[LAK on r2SCAN geometries] reduced-density amorphous InGaZnO4 (ρ = 5.24 g cm⁻³), O atom (bonded to 1 In, 1 Ga and 1 Zn; 3.24 Å from the defect) at interstitial H (charge -1; as a hydroxyl; nearest metals Ga at 2.5 Å, In at 2.8 Å, Zn at 3.1 Å, Ga at 3.2 Å and Zn at 5.4 Å) (remark: such values missed their lab check; a learned potential made the glass; it may ionize in a larger cell; metals trap two of the electrons, and in HSE06 such forms are almost never as stable as charge +1; includes a lasting rearrangement of the glass; the sign means little, as η is near 1): electric quadrupole coupling constant C_Q of the O-17 nucleus = -4.00 MHz